First-principles data

* Mg2Pb3S5 (R-3m), -1% [1-100] uniaxial strain: SCAN+rVV10 theoretical bandgap 0.39 eV
* CaHfSe3 (P-1): HSE06 theoretical bandgap 1.09 eV
* Sc4TiO8 (C2/m), ε_biax = +0.75% in the (010) plane: HSE06 theoretical bandgap 4.49 eV
* Cd2HgZnSe3S (Pmm2), ε_biax = -1.2% in the (001) plane: SCAN+rVV10 theoretical bandgap 0.47 eV
* Pb5SnS5Se (P3m1), +2.4% biaxial strain in the (0001) plane: AM05 theoretical bandgap 0.00 eV
* Na4Br2IClF4 (Amm2): HSE06 theoretical bandgap 3.12 eV
* FeIr3 (P2/m): r²SCAN theoretical bandgap 0.00 eV
* KLaSn2O6 (Imm2): r²SCAN+D3(BJ) theoretical bandgap 2.55 eV